Simulation summary

| Crystal | Space group | Case | Theory | Total magnetic moment per cell [μB] | Highest spin moment of any atom [μB] |
|---|---|---|---|---|---|
| HfSnS4 | P3m1 | Nb substituting for Hf (site 1 of 2), 1 in 6 | r²SCAN+rVV10 | 1 | 0.596 |